DFT results

Compound; Space group; Theory; Remark; Mean electronic relative permittivity; Long-wavelength refractive index (mean over directions)
Zr₂Li₄Se₃S₃; #8; DFT-PBEsol; doubtful; 7.529; 2.744
Al₂GaInP₃As; #8; DFT-PBEsol; -; 9.985; 3.160